DFT results

SnSrF6 (#225) was studied in PBEsol+D3(BJ), where its CBM effective mass equals 0.79 m0.
GaAgP2Se6 (#5) was studied in DFT-r2SCAN, where its CBM effective mass equals 0.24 m0.
ordered AgSe0.5S1.5 (#9) was studied in DFT-r2SCAN (remark: doubtful), where its CBM effective mass equals 0.50 m0.
Within DFT-PBEsol, Zn6SiGe2O12 (#1) is found to have a CBM effective mass of 0.30 m0.
Within HISS, Li5CuO4 (P-1) (remark: doubtful) is found to have a CBM effective mass of 1.27 m0.
A sheet of Bi2Sb2TeSe5 was studied in DFT-PBEsol, where its CBM effective mass equals 0.11 m0.
Within rSCAN, Al2GaAsSb2 (#8) is found to have a CBM effective mass of 0.20 m0.
NaAgAl2Se4 (I-4) was studied in DFT-r2SCAN, where its CBM effective mass equals 0.20 m0.
Within DFT-r2SCAN, NbInO4 (#5) is found to have a CBM effective mass of 2.92 m0.
A 2D sheet of MoCu2Se4 (#121) (3 monolayers) was studied in rVV10, where its CBM effective mass equals 0.87 m0.
Pt4ZrS5Se5 (#8) was studied in r2SCAN+D3(BJ), where its CBM effective mass equals 0.48 m0.
Within EV93, Al4CdSbAs2PSe (#6) (remark: doubtful) is found to have a CBM effective mass of 0.40 m0.
Li2SiS3 (#36) was studied in DFT-PBEsol, where its CBM effective mass equals 0.56 m0.
TiZrHfS3Se3 (#8) was studied in r2SCAN+D3(BJ) (remark: doubtful), where its CBM effective mass equals 0.68 m0.
Within DFT-PBEsol, Bi4PtNiRu2Ti4 (#82) is found to have a CBM effective mass of 1.07 m0.
SnGeZrF8 (Cm) was studied in r2SCAN-L (remark: doubtful), where its CBM effective mass equals 1.35 m0.